Calculated properties

Within DFT-LDA, GeSi₂ (I-4m2, no. 119) (under uniaxial strain of -2.4% in the [001] direction) is found to have an energy relative to the unstrained structure of 4.165 meV atom⁻¹ and a uniaxial stress (tension positive) of -2.598 GPa.
Within PET-OMat-S (machine-learned potential), zinc-blende beryllium sulfide (+2% (110) biaxial strain, out-of-plane dimension fixed) is found to have an energy relative to the unstrained structure of 8.236 meV atom⁻¹ and a mean in-plane normal stress in the tension-positive convention of 4.338 GPa.
Within CHGNet 0.3.0 (machine-learned potential), HfTaPt₁₀ (C2/m, no. 12) (-2% isotropic strain within the (001) plane) is found to have an energy relative to the unstrained structure of 3.702 meV atom⁻¹ and a mean in-plane normal stress in the tension-positive convention of -1.722 GPa.
Within r2SCAN meta-GGA, Ga₂AlPAs₂ (P3m1, no. 156) (+0.75% isotropic strain within the (0001) plane) is found to have an energy relative to the unstrained structure of 1.314 meV atom⁻¹ and a mean in-plane normal stress in the tension-positive convention of 1.344 GPa.
Within PET-OMat-S+D3(BJ) (machine-learned potential), ceria (CeO₂) (Fm-3m, no. 225) (+2% (001) biaxial strain, out-of-plane dimension fixed) is found to have an energy relative to the unstrained structure of 14.08 meV atom⁻¹ and a mean in-plane normal stress in the tension-positive convention of 8.101 GPa.
Hg2SeTe (R3m) (+4.5% biaxial strain in the (11-20) plane) was studied in Stillinger-Weber (force field), where its energy relative to the unstrained structure equals 25.02 meV atom⁻¹ and its mean in-plane normal stress in the tension-positive convention equals 2.712 GPa.
tin disulfide (Fd-3m, no. 227) (shear strain of +5.4% between the [001] and [110] directions) was studied in DFT (PBEsol), where its energy relative to the unstrained structure equals 7.320 meV atom⁻¹ and its tangential stress equals 1.876 GPa.
Within CHGNet 0.3.0 (machine-learned potential), hexagonal cadmium telluride (under uniaxial strain of +0.5% in the [0001] direction) is found to have an energy relative to the unstrained structure of 0.041 meV atom⁻¹ and a uniaxial stress (tension positive) of 0.071 GPa.
Within optB88-vdW, CsSiS₃ (P-1, no. 2) (under uniaxial strain of -1.5% in the [100] direction) is found to have an energy relative to the unstrained structure of 1.516 meV atom⁻¹ and a uniaxial stress (tension positive) of -1.122 GPa.
Cd2SeTe (R3m) (+2% uniaxial strain along [0001], other dimensions held) was studied in r2SCAN meta-GGA, where its energy relative to the unstrained structure equals 2.465 meV atom⁻¹ and its uniaxial stress (tension positive) equals 1.448 GPa.
Within DFT (PBEsol), LaInF₆ (Fm-3m, no. 225) (+2% isotropic strain within the (001) plane) is found to have an energy relative to the unstrained structure of 10.03 meV atom⁻¹ and a mean in-plane normal stress in the tension-positive convention of 3.602 GPa.
SrLaAsS (R3m, no. 160) (shear strain of +3.6% between the [11-20] and [0001] directions) was studied in DFT (PBEsol), where its energy relative to the unstrained structure equals 4.984 meV atom⁻¹ and its tangential stress equals 1.591 GPa.